V_O near the Si₄O₅N₂/Si(001) interface, 4.8 Å into the amorphous Si4O5N2 from interface 2, at a site bonded to 2 Si by HISS (remark: one site in one model; one charge is only metastable; the carrier is trapped on other atoms nearby; its rebonding leaves an atom further out short of a bond; the same calculation in HSE06 missed its lab check) -> Fermi energy relative to the Si VBM at which charge states +1 and 0 are equally stable -0.42 eV